First-principles data

Ti2PtCuAl2 (space group #187), (11-20) surface plane, 6.5 Å thick | DFT-r2SCAN | density of electronic states g(E) within roughly 0.2 eV on either side of the Fermi level: 0.971 states/eV per atom
Ta3WMn2 (space group #123) | DFT-PBEsol | density of electronic states g(E) within roughly 0.2 eV on either side of the Fermi level: 0.613 states/eV per atom | Voigt–Reuss–Hill shear modulus: 96.92 GPa | Young's modulus (Voigt–Reuss–Hill average): 258.3 GPa | single-crystal elastic constant C11: 418.8 GPa | single-crystal elastic constant C12: 184.4 GPa | single-crystal elastic constant C13: 165.3 GPa
Hf2RuGe2 (space group #127), (1 0 0) surface plane, 9.6 Å thick | DFT-PBEsol | density of electronic states g(E) within roughly 0.2 eV on either side of the Fermi level: 0.681 states/eV per atom
Si2CGe (space group #12), (0 1 0) surface plane, 8.8 Å thick | DFT-PBEsol | density of electronic states g(E) within roughly 0.2 eV on either side of the Fermi level: 0.303 states/eV per atom
Sc2NiAl4Si2 (space group I4/mmm), (001) surface, 9.3 Å film | vdW-DF3-opt2 | density of electronic states g(E) within roughly 0.2 eV on either side of the Fermi level: 0.671 states/eV per atom
NbWMo4 (space group #35), (1 0 0) surface plane, 4.7 Å thick | mBEEF | density of electronic states g(E) within roughly 0.2 eV on either side of the Fermi level: 1.032 states/eV per atom
SnGe3 (space group #148), (10-10) surface plane, 9.0 Å thick | BLYP (remark: doubtful) | density of electronic states g(E) within roughly 0.2 eV on either side of the Fermi level: 0.317 states/eV per atom
V3Cu2 (space group #139), (0 0 1) surface plane, 20.6 Å thick | DFT-HSE06 | density of electronic states g(E) within roughly 0.2 eV on either side of the Fermi level: 0.596 states/eV per atom
YPd2Zn4 (space group #136), (1 0 0) surface plane, 7.3 Å thick | DFT-r2SCAN (remark: doubtful) | density of electronic states g(E) within roughly 0.2 eV on either side of the Fermi level: 0.555 states/eV per atom
Ti5WZn2 (space group #139), (1 0 0) surface plane, 11.3 Å thick | BLYP | density of electronic states g(E) within roughly 0.2 eV on either side of the Fermi level: 1.480 states/eV per atom
HfNi2Cu (space group I4/mmm), (100) surface, 7.5 Å film | HISS+SOC | density of electronic states g(E) within roughly 0.2 eV on either side of the Fermi level: 0.504 states/eV per atom
Nb2VAu2 (space group #139), (0 0 1) surface plane, 7.6 Å thick | DFT-PBEsol (remark: doubtful) | density of electronic states g(E) within roughly 0.2 eV on either side of the Fermi level: 1.116 states/eV per atom
PtAu4 (space group #87), (1 0 1) surface plane, 6.9 Å thick | DFT-PBEsol | density of electronic states g(E) within roughly 0.2 eV on either side of the Fermi level: 0.351 states/eV per atom
TiPd2In (space group P63/mmc) | DFT (LDA) | density of electronic states g(E) within roughly 0.2 eV on either side of the Fermi level: 0.419 states/eV per atom
Hf2Ti4In2C (space group #139), (1 0 1) surface plane, 4.9 Å thick | DFT-HSE06 | density of electronic states g(E) within roughly 0.2 eV on either side of the Fermi level: 0.753 states/eV per atom
La2AgCu (space group #123), (1 1 0) surface plane, 13.1 Å thick | HISS | density of electronic states g(E) within roughly 0.2 eV on either side of the Fermi level: 0.778 states/eV per atom
Mg2Ga (space group #194), (0001) surface plane, 14.4 Å thick | DFT-HSE06 | density of electronic states g(E) within roughly 0.2 eV on either side of the Fermi level: 0.362 states/eV per atom
Mo2ReS5Te (space group #8) | vdW-DF-C09 | density of electronic states g(E) within roughly 0.2 eV on either side of the Fermi level: 0.399 states/eV per atom
ZrTiSi4 (space group #51), (1 1 0) surface plane, 7.6 Å thick | DFT-PBEsol | density of electronic states g(E) within roughly 0.2 eV on either side of the Fermi level: 0.382 states/eV per atom
Co2PdNi4 (space group #160) | DFT-PBEsol | density of electronic states g(E) within roughly 0.2 eV on either side of the Fermi level: 1.247 states/eV per atom | spin polarization around the Fermi energy: -71.97 % | largest atomic spin magnetic moment: 1.750 Bohr magnetons
Y6Rh5Ga (space group Immm), (001) surface, 7.2 Å film | vdW-DF-C09 | density of electronic states g(E) within roughly 0.2 eV on either side of the Fermi level: 0.732 states/eV per atom
TaW2 (space group #12), (0 0 1) surface plane, 18.2 Å thick | N12 | density of electronic states g(E) within roughly 0.2 eV on either side of the Fermi level: 0.616 states/eV per atom
Nb8Ir (space group #139), (1 0 0) surface plane, 4.8 Å thick | DFT-HSE06 | density of electronic states g(E) within roughly 0.2 eV on either side of the Fermi level: 0.748 states/eV per atom
LaO2 (space group #2), (1 0 0) surface plane, 8.8 Å thick | rMS-RPBEl | density of electronic states g(E) within roughly 0.2 eV on either side of the Fermi level: 0.626 states/eV per atom